YbAu (Pnma) / r2SCAN / shear elastic modulus: 26 GPa / elastic modulus (E): 69 GPa